Calculated properties

Task: estimate the r²SCAN+U result for Ca₂₇Mn₄SnO₃₂ (Cmmm).
Answer: K0 121 GPa

Task: estimate the DFT (r2SCAN) result for Co₂GaGe₂ (P3̄m1).
Answer: K0 154 GPa

Q: What does r²SCAN+rVV10 give for BaTi3Sb4 (Fmmm)?
A: The K0 is 58 GPa.

Task: estimate the r²SCAN+U+rVV10 result for LaCu₂O₄ (C2/c).
Answer: K0 161 GPa

Task: estimate the r²SCAN+rVV10 result for Ca3Mg2RuO3 (P4/mmm).
Answer: K0 107 GPa

Q: What does r²SCAN+rVV10 give for Hf₂HS (P4/nmm)?
A: The K0 is 126 GPa.

Q: What does DFT (r2SCAN) give for PdW₂N₃ (P6̄m2)?
A: The K0 is 309 GPa.

Task: estimate the r²SCAN+rVV10 result for ordered Hg₀.₂₅Zn₀.₇₅Te (Pm).
Answer: K0 49 GPa

Q: What does DFT (r2SCAN) give for Hf₈C₂O (C2/m)?
A: The K0 is 154 GPa.

Task: estimate the r²SCAN+rVV10 result for Cs2MgTe2 (Ibam).
Answer: K0 17 GPa

Task: estimate the DFT (r2SCAN) result for KAuC (Cmcm).
Answer: K0 37 GPa

Q: What does DFT (r2SCAN) give for CeMn₇Pt₂₄ (Pm3̄m)?
A: The K0 is 219 GPa.

Q: What does r²SCAN+rVV10 give for Y₄Sb₃Te (Pmmm)?
A: The K0 is 67 GPa.

Q: What does DFT (r2SCAN) give for BaSrCa₅Bi₂SiO₆ (Fmm2)?
A: The K0 is 57 GPa.

Task: estimate the DFT (r2SCAN) result for IrTaO4 (I41md).
Answer: K0 265 GPa

Task: estimate the DFT (r2SCAN) result for KMn₅Ge₃ (P4/mmm).
Answer: K0 50 GPa

Q: What does DFT (r2SCAN) give for BaRu4P3 (P4/mmm)?
A: The K0 is 117 GPa.

Task: estimate the DFT (r2SCAN) result for BaSc₈As₄Se₆ (Cmcm).
Answer: K0 75 GPa

Task: estimate the DFT (r2SCAN) result for BeAlVO4 (P4122).
Answer: K0 220 GPa

Q: What does DFT (r2SCAN) give for Bi₆TiF₂₂ (P1̄)?
A: The K0 is 34 GPa.

Task: estimate the DFT (r2SCAN) result for WPt2 (Cmcm).
Answer: K0 315 GPa

Q: What does r²SCAN+rVV10 give for Bi₂RhIrSe₂ (P2₁)?
A: The K0 is 125 GPa.

Q: What does r²SCAN+rVV10 give for CsReSiN₄ (P3̄m1)?
A: The K0 is 58 GPa.

Q: What does r²SCAN+rVV10 give for Mg2Cd3TeSe4 (I-4m2)?
A: The K0 is 50 GPa.

Q: What does DFT (r2SCAN) give for RbMgP (P4/nmm)?
A: The K0 is 29 GPa.

Task: estimate the DFT (r2SCAN) result for BiSb₃O₆ (P1̄).
Answer: K0 27 GPa

Q: What does DFT (r2SCAN) give for NaBeAs (P4/nmm)?
A: The K0 is 49 GPa.

Q: What does DFT (PBEsol) give for SrAg₄Sb₂ (R3̄m)?
A: The K0 is 62 GPa.

Q: What does DFT (r2SCAN) give for Bi₄Nb₁₀WTcO₃₆ (P1̄)?
A: The K0 is 101 GPa.

Task: estimate the DFT (r2SCAN) result for Sr₃Rh₂ (P4/mbm).
Answer: K0 36 GPa

Task: estimate the r²SCAN+rVV10 result for NaLiCdTe₂ (Cmc2₁).
Answer: K0 26 GPa

Q: What does DFT (r2SCAN) give for SnO(SO₄) (C2/c)?
A: The K0 is 67 GPa.